{"formula": "PtSnNb2S8", "case": "2D form", "xc": "GFN1-xTB (tight binding)", "density of states within about 0.4 eV of the Fermi level [states/eV per atom]": 0.588}